DFT-r2SCAN gives a neutral copper vacancy (V_Cu) (site 6 of 8) in trigonal RuCu₈Al₃ (P3m1, #156) (36-atom supercell) an average displacement of first-nearest-neighbor atoms away from the defect site of -0.056 angstrom and a maximum change in position of a host atom of 0.269 angstrom.
DFT-r2SCAN gives a neutral B vacancy in CoGaB2O6 (R-3) (40-atom cell) an average displacement of first-nearest-neighbor atoms away from the defect site of 0.119 angstrom and a maximum change in position of a host atom of 0.175 angstrom.
DFT-r2SCAN predicts that a neutral oxygen vacancy (V_O) (6-fold site) in cubic Ba₆HfO₈ (Fm3̄m, #225) (30-atom supercell) has an average displacement of first-nearest-neighbor atoms away from the defect site of 0.060 angstrom and a maximum change in position of a host atom of 0.076 angstrom.
DFT-HSE06 predicts that a neutral O vacancy (site 2 of 3) in SrPbSn2O6 (Imm2) (30-atom cell) has an average displacement of first-nearest-neighbor atoms away from the defect site of -0.078 angstrom and a maximum change in position of a host atom of 0.249 angstrom.
DFT-r2SCAN predicts that a neutral germanium-on-aluminum antisite (Ge_Al) in tetragonal CaPt₂AlGe (P4/nmm, #129) (30-atom supercell) has an average displacement of first-nearest-neighbor atoms away from the defect site of 0.004 angstrom and a maximum change in position of a host atom of 0.020 angstrom.
DFT-r2SCAN predicts that a neutral O vacancy (next to 2 O, 1 Ru and 2 W) in RuWO5 (Pmma) (28-atom cell) has an average displacement of first-nearest-neighbor atoms away from the defect site of -0.070 angstrom and a maximum change in position of a host atom of 0.290 angstrom.
DFT-r2SCAN predicts that a neutral lanthanum vacancy (V_La) (next to 12 Al, 1 La and 3 Sr) in monoclinic SrLa₃Al₈ (Cm, #8) (36-atom supercell) has an average displacement of first-nearest-neighbor atoms away from the defect site of -0.007 angstrom and a maximum change in position of a host atom of 0.287 angstrom.
DFT-r2SCAN predicts that a neutral germanium-on-tin antisite (Ge_Sn) (site 2 of 5) in triclinic Sn₅Ge₂Si₅ (P1, #1) (24-atom supercell) has an average displacement of first-nearest-neighbor atoms away from the defect site of -0.113 angstrom and a maximum change in position of a host atom of 0.136 angstrom.
DFT-r2SCAN gives a neutral lanthanum vacancy (V_La) (next to 2 C and 4 Se) in monoclinic La₄CSe₃ (P2/c, #13) (32-atom supercell) an average displacement of first-nearest-neighbor atoms away from the defect site of 0.101 angstrom and a maximum change in position of a host atom of 0.339 angstrom.
DFT-r2SCAN gives a neutral titanium-on-germanium antisite (Ti_Ge) in tetragonal TiVGe (I4/mmm, #139) (30-atom supercell) an average displacement of first-nearest-neighbor atoms away from the defect site of 0.053 angstrom and a maximum change in position of a host atom of 0.090 angstrom.
rVV10 predicts that a neutral sulfur vacancy (V_S) (site 1 of 3) in trigonal TiSn₃S₆Se₂ (P3̄m1, #164) (36-atom supercell) has an average displacement of first-nearest-neighbor atoms away from the defect site of 0.054 angstrom and a maximum change in position of a host atom of 0.690 angstrom.
DFT-PBEsol gives a neutral silicon-on-copper antisite (Si_Cu) in hexagonal TbCuSi (P6₃/mmc, #194) (24-atom supercell) an average displacement of first-nearest-neighbor atoms away from the defect site of 0.031 angstrom and a maximum change in position of a host atom of 0.031 angstrom.
DFT-r2SCAN gives a neutral antimony vacancy (V_Sb) in tetragonal Au₇AgGa₂Sb₂ (I4/mmm, #139) (24-atom supercell) an average displacement of first-nearest-neighbor atoms away from the defect site of -0.015 angstrom and a maximum change in position of a host atom of 0.069 angstrom.
DFT-r2SCAN gives a neutral titanium vacancy (V_Ti) (6-fold site) in orthorhombic Ti₃Nb₃Si₄ (Amm2, #38) (30-atom supercell) an average displacement of first-nearest-neighbor atoms away from the defect site of -0.105 angstrom and a maximum change in position of a host atom of 0.176 angstrom.
DFT-r2SCAN gives a neutral tellurium vacancy (V_Te) in trigonal LiLuTe₂ (P3̄m1, #164) (36-atom supercell) an average displacement of first-nearest-neighbor atoms away from the defect site of 0.146 angstrom and a maximum change in position of a host atom of 0.205 angstrom.
DFT-r2SCAN gives a neutral scandium-on-tantalum antisite (Sc_Ta) in tetragonal Ba₂ScTaO₆ (P4/mmm, #123) (40-atom supercell) an average displacement of first-nearest-neighbor atoms away from the defect site of 0.093 angstrom and a maximum change in position of a host atom of 0.098 angstrom.